According to r²SCAN + T-matrix and Boltzmann transport, a W_i center in 4H-SiC (P63mc) (4H stacking, 1 × 10²⁰ uncharged defects per cubic centimetre) (remark: this method missed its lab check) has a κ_lat perpendicular to c at 300 K of 102 W m-1 K-1 and a lattice thermal conductivity along the c axis at 300 K of 97.6 W m-1 K-1.
At the PBEsol (partly with r²SCAN force constants) + T-matrix and Boltzmann transport level, a H_O center in monoclinic HfO2 (P21/c) (threefold O site, charge -1, H relaxed off the site, no free-carrier scattering, 1e20 defects/cm³, axes a < b < c) (remark: the same calculation in r2SCAN missed its lab check on dopants that give free carriers; the defect's scattering is probably a little low; the change in the bonds probably reaches beyond the atoms calculated; the host's anharmonic force constants fit less well than usual; rough, as an atom is too loosely held to be harmonic) shows a lattice contribution to the thermal conductivity parallel to a at 300 K of 10.2 W m-1 K-1, a b-axis lattice thermal conductivity κ_lat at 300 K of 11.3 W m-1 K-1 and a lattice thermal conductivity perpendicular to the ab plane at 300 K of 8.91 W m-1 K-1.
According to HSE06 (partly with r²SCAN force constants) + T-matrix and Boltzmann transport, a H_i center in zinc-blende AlAs (1×10²⁰ cm⁻³ of defects in the -1 charge state, neglecting phonon-carrier scattering) (remark: the same calculation in r2SCAN missed its lab check on dopants that give free carriers; the defect's scattering is probably a little low) has a κL (300 K, massless defect, IFC perturbation only) of 41.0 W m-1 K-1.
At the HSE06 (partly with r²SCAN force constants) + T-matrix and Boltzmann transport level, a Cu_i center in cubic BAs (charge state +1, free-carrier scattering neglected) (remark: the same calculation in r2SCAN missed its lab check on dopants that give free carriers) shows a lattice thermal conductivity at 300 K for a defect concentration of 1 × 10¹⁷ cm⁻³ of 1590 W m-1 K-1, a κL at 300 K with 1 × 10¹⁸ defects/cm³ of 1330 W m-1 K-1, a lattice heat conductivity for 1 × 10¹⁹ defects per cubic centimeter at 300 K of 590 W m-1 K-1, a κ_latt(300 K) at a defect concentration of 1×10²⁰ cm⁻³ of 160 W m-1 K-1 and a lattice thermal conductivity κL (300 K, 1e21 defects/cm³) of 57.8 W m-1 K-1.
At the r²SCAN + T-matrix and Boltzmann transport level, a Cu_i center in ZB InP (1×10²⁰ cm⁻³ of defects in the +1 charge state, neglecting phonon-carrier scattering) (remark: this method missed its lab check on dopants that give free carriers; the defect's scattering is probably a little low; rough, as an atom is too loosely held to be harmonic) shows a κL (300 K, massless defect, IFC perturbation only) of 34.2 W m-1 K-1.
At the PBEsol (partly with r²SCAN force constants) + T-matrix and Boltzmann transport level, an Au_Mg center in rock-salt MgO (1×10²⁰ cm⁻³ of defects in the -1 charge state, neglecting phonon-carrier scattering) (remark: the same calculation in r2SCAN missed its lab check on dopants that give free carriers; may not be converged in the phonon mesh) shows a κ_lat at 300 K with the defects modeled as pure mass disorder of 41.9 W m-1 K-1.
At the r²SCAN + T-matrix and Boltzmann transport level, a C_i center in corundum (Al2O3) (charge state +4, free-carrier scattering neglected, defect concentration 1 × 10²⁰ cm⁻³, directionally averaged) (remark: this method missed its lab check on dopants that give free carriers; the defect's scattering is probably a little low) shows a lattice thermal conductivity κL at 300 K for a boundary mean free path of 20 nm of 9.82 W m-1 K-1, a lattice thermal conductivity κL at 300 K for a boundary mean free path of 100 nm of 15.7 W m-1 K-1 and a lattice thermal conductivity κL at 300 K for a boundary mean free path of 1000 nm of 23.8 W m-1 K-1.
According to HSE06 (partly with r²SCAN force constants) + T-matrix and Boltzmann transport, a Pb_Al center in 2H-AlN (charge state +1, free-carrier scattering neglected, defect concentration 1 × 10²⁰ cm⁻³, directionally averaged) (remark: the same calculation in r2SCAN missed its lab check on dopants that give free carriers; the defect's scattering is probably a little low; from a small supercell, whose images affect the defect strongly) has a lattice thermal conductivity at 300 K with defect scattering from force-constant changes only of 240 W m-1 K-1.
According to r²SCAN + T-matrix and Boltzmann transport, an Y_B center in zinc-blende BP (charge q = 0, with off-site relaxation of Y, n_def = 1×10²⁰ cm⁻³) (remark: this method missed its lab check; may not be converged in the phonon mesh) has a κ_lat at 300 K with the defects modeled as pure mass disorder of 154 W m-1 K-1 and a lattice thermal conductivity at 300 K with defect scattering from force-constant changes only of 148 W m-1 K-1.
At the HSE06 (partly with r²SCAN force constants) + T-matrix and Boltzmann transport level, a Be_In center in cubic In2O3 (Be displaced from the C2 In site on relaxation, q = -1, without phonon-carrier scattering, 1×10²⁰ defects/cm³) (remark: the same calculation in r2SCAN missed its lab check on dopants that give free carriers) shows a κ_lat at 300 K with the defects modeled as pure mass disorder of 12.2 W m-1 K-1.
At the r²SCAN + T-matrix and Boltzmann transport level, S on As's site in zinc-blende InAs (F-43m) (charge +1, no free-carrier scattering, 1e20 defects/cm³) (remark: this method missed its lab check on dopants that give free carriers; the defect's scattering is probably a little low; the host's gap nearly or wholly closes in this functional) shows a lattice thermal conductivity κL at 300 K for a boundary mean free path of 20 nm of 3.10 W m-1 K-1, a lattice thermal conductivity κL at 300 K for a boundary mean free path of 100 nm of 6.76 W m-1 K-1 and a lattice thermal conductivity κL at 300 K for a boundary mean free path of 1000 nm of 13.7 W m-1 K-1.
At the r²SCAN + T-matrix and Boltzmann transport level, Ti on Ga's site in zinc-blende GaAs (F-43m) (charge +1, no free-carrier scattering, 1e20 defects/cm³) (remark: this method missed its lab check on dopants that give free carriers) shows a κ_lat at 300 K with the defects modeled as pure mass disorder of 40.6 W m-1 K-1.
According to PBEsol (partly with r²SCAN force constants) + T-matrix and Boltzmann transport, a Sn_Ga center in α-Ga2O3 (R-3c) (direction-averaged, defect charge +1, carrier-phonon scattering not included) (remark: the same calculation in r2SCAN missed its lab check on dopants that give free carriers; the defect's scattering is probably a little low) has a lattice thermal conductivity at 300 K for a defect concentration of 1 × 10¹⁷ cm⁻³ of 15.3 W m-1 K-1, a κL at 300 K with 1 × 10¹⁸ defects/cm³ of 15.2 W m-1 K-1, a lattice heat conductivity for 1 × 10¹⁹ defects per cubic centimeter at 300 K of 15.2 W m-1 K-1, a κ_latt(300 K) at a defect concentration of 1×10²⁰ cm⁻³ of 14.7 W m-1 K-1 and a lattice thermal conductivity κL (300 K, 1e21 defects/cm³) of 11.7 W m-1 K-1.
At the PBEsol (partly with r²SCAN force constants) + T-matrix and Boltzmann transport level, Li on Ga's site in wurtzite GaN (P63mc) (charge -2, no free-carrier scattering, 1e20 defects/cm³) (remark: the same calculation in r2SCAN missed its lab check on dopants that give free carriers; the defect's scattering is probably a little low) shows a κ_lat perpendicular to c at 300 K of 127 W m-1 K-1 and a lattice thermal conductivity along the c axis at 300 K of 122 W m-1 K-1.
According to PBEsol (partly with r²SCAN force constants) + T-matrix and Boltzmann transport, a Ti_Zn center in ZnInGaO4 (R3m) (modeled as ordered, q = +2 defects at 1E20/cm³, no phonon scattering by electrons or holes) (remark: the same calculation in r2SCAN missed its lab check on dopants that give free carriers; the defect's scattering is probably a little low; the real, disordered material conducts heat much less well) has a κ_lat perpendicular to c at 300 K of 22.1 W m-1 K-1 and a lattice thermal conductivity along the c axis at 300 K of 16.6 W m-1 K-1.
According to r²SCAN + T-matrix and Boltzmann transport, a Ge_Ga center in 3C-GaP (1×10²⁰ cm⁻³ of defects in the +1 charge state, neglecting phonon-carrier scattering) (remark: this method missed its lab check on dopants that give free carriers) has a κ_lat at 300 K with the defects modeled as pure mass disorder of 103 W m-1 K-1.
At the PBEsol (partly with r²SCAN force constants) + T-matrix and Boltzmann transport level, a Ni_i center in BN (F-43m) (+2 charge state with 2 unpaired e⁻, excluding scattering by free carriers) (remark: the same calculation in r2SCAN missed its lab check on dopants that give free carriers; the defect's scattering is probably a little low; leaves out scattering by the defect's spin or reorientation; rough, as it's largely extrapolated to long waves; rough, as a distortion around the defect is nearly unstable) shows a lattice thermal conductivity κL (300 K, 1e21 defects/cm³) of 72.6 W m-1 K-1.
According to r²SCAN + T-matrix and Boltzmann transport, a Pt_Si center in diamond cubic Si (Fd-3m) (defect conc. 1E20/cm³, charge 0) (remark: this method missed its lab check; rough, as its electronic state depends on the k-points; rough, as an atom is too loosely held to be harmonic) has a κ_lat at 300 K with the defects modeled as pure mass disorder of 58.9 W m-1 K-1 and a lattice thermal conductivity at 300 K with defect scattering from force-constant changes only of 41.6 W m-1 K-1.
At the PBEsol (partly with r²SCAN force constants) + T-matrix and Boltzmann transport level, a Ru_C center in diamond (C) (zero net charge) (remark: the same calculation in r2SCAN missed its lab check; from a small supercell, whose images affect the defect strongly) shows a lattice thermal conductivity at 300 K for a defect concentration of 1 × 10¹⁷ cm⁻³ of 2280 W m-1 K-1, a κL at 300 K with 1 × 10¹⁸ defects/cm³ of 2140 W m-1 K-1, a lattice heat conductivity for 1 × 10¹⁹ defects per cubic centimeter at 300 K of 1530 W m-1 K-1 and a κ_latt(300 K) at a defect concentration of 1×10²⁰ cm⁻³ of 537 W m-1 K-1.
According to r²SCAN + T-matrix and Boltzmann transport, a Hf_Ge center in rutile GeO2 (neutral charge state, isotropic average) (remark: this method missed its lab check) has a lattice thermal conductivity at 300 K for a defect concentration of 1 × 10¹⁷ cm⁻³ of 53.5 W m-1 K-1, a κL at 300 K with 1 × 10¹⁸ defects/cm³ of 53.1 W m-1 K-1, a lattice heat conductivity for 1 × 10¹⁹ defects per cubic centimeter at 300 K of 50.3 W m-1 K-1, a κ_latt(300 K) at a defect concentration of 1×10²⁰ cm⁻³ of 37.6 W m-1 K-1 and a lattice thermal conductivity κL (300 K, 1e21 defects/cm³) of 17.2 W m-1 K-1.
According to r²SCAN + T-matrix and Boltzmann transport, a Zr_Al center in cubic AlP (1×10²⁰ cm⁻³ of defects in the +1 charge state, neglecting phonon-carrier scattering) (remark: this method missed its lab check on dopants that give free carriers; the defect's scattering is probably a little low) has a lattice thermal conductivity κL at 300 K for a boundary mean free path of 20 nm of 10.6 W m-1 K-1, a lattice thermal conductivity κL at 300 K for a boundary mean free path of 100 nm of 20.0 W m-1 K-1 and a lattice thermal conductivity κL at 300 K for a boundary mean free path of 1000 nm of 30.5 W m-1 K-1.
According to PBEsol (partly with r²SCAN force constants) + T-matrix and Boltzmann transport, a Ta_Sn center in rutile SnO2 (P42/mnm) (charge state +1, free-carrier scattering neglected, defect concentration 1 × 10²⁰ cm⁻³, directionally averaged) (remark: the same calculation in r2SCAN missed its lab check on dopants that give free carriers; the defect's scattering is probably a little low) has a lattice thermal conductivity at 300 K with defect scattering from force-constant changes only of 33.8 W m-1 K-1.
According to r²SCAN + T-matrix and Boltzmann transport, As on Si's site in β-Si3N4 (P63/m) (charge +1, no free-carrier scattering, 1e20 defects/cm³, averaged over directions) (remark: this method missed its lab check on dopants that give free carriers; this method makes the pure crystal's conductivity far too high) has a κ_lat at 300 K with the defects modeled as pure mass disorder of 120 W m-1 K-1.
At the r²SCAN + T-matrix and Boltzmann transport level, Rh on Ge's site in diamond-cubic Ge (Fd-3m) (charge -1, no free-carrier scattering, 1e20 defects/cm³) (remark: this method missed its lab check on dopants that give free carriers; rough, as its electronic state depends on the k-points) shows a lattice thermal conductivity κL at 300 K for a boundary mean free path of 20 nm of 6.41 W m-1 K-1, a lattice thermal conductivity κL at 300 K for a boundary mean free path of 100 nm of 11.5 W m-1 K-1 and a lattice thermal conductivity κL at 300 K for a boundary mean free path of 1000 nm of 15.9 W m-1 K-1.